ordered Mg0.2Hg0.6Zn0.2Te in R3m, No. 160, at 1.5 GPa by HISS → volume 32.1 Å³/atom
ordered In0.25Ga0.5Al0.25As0.5P0.5 in P2, No. 3 by PBEsol+D3(BJ) → volume 22.0 Å³/atom
Bi2Se2IBr in Pm, +0.8% uniaxial strain along [001] by r2SCAN+D4 → volume 34.3 Å³/atom
Al3Cu2La in P6/mmm, No. 191 by PBEsol → volume 17.3 Å³/atom